Calculations on the reaction Ru(EtCp)2* + O* → Ru(cyclo[C(CHCH3)CHCHCHCH])(EtCp)* + OH* on Ru(10-11) with optB88-vdW//rev-vdW-DF2 (remark: the same calculation in rev-vdW-DF2 missed its lab check; a lower path, on which other bonds change too, may exist; the barrier may be too low, as DFT didn't follow the whole path) yield an activation barrier from the separately adsorbed reactants of 1.57 eV.
Calculations on the conversion of adsorbed MoHOCl3 and adsorbed hydrogen into adsorbed MoOCl3 and adsorbed H2 on Mo(110) with r²SCAN+rVV10//rev-vdW-DF2 (remark: the same calculation in rev-vdW-DF2 missed its lab check; only an estimate, as no saddle converged) yield an activation barrier from the separately adsorbed reactants of 1.10 eV.
With r²SCAN+rVV10//rev-vdW-DF2, we obtain for the reaction Ir(Cp)* + O* → Ir* + cyclo[CH(O)CHCHCHCH]* on Ir(211) (remark: the same calculation in rev-vdW-DF2 missed its lab check; the saddle is only one stage's, and another may be higher; a much lower path may exist; DFT didn't follow the whole path) an activation barrier from the separately adsorbed reactants of 2.45 eV.
With optB88-vdW//rev-vdW-DF2, we obtain for the reaction Rh(EtCp)(cod)* + O* → Rh(cyclo[C(CHCH3)CHCHCHCH])(cod)* + OH* on Rh(111) (cod: 1,5-cyclooctadiene) (remark: the same calculation in rev-vdW-DF2 missed its lab check; the barrier may be too low, as DFT didn't follow the whole path) an activation barrier from the separately adsorbed reactants of 1.04 eV.
Calculations on the TaF5 + AlCl3 → AlCl3F + TaF4 reaction with all species adsorbed on Al-terminated Al3Ta(110) with optB88-vdW//rev-vdW-DF2 (remark: the same calculation in rev-vdW-DF2 missed its lab check) yield an activation barrier from the separately adsorbed reactants of 0.29 eV.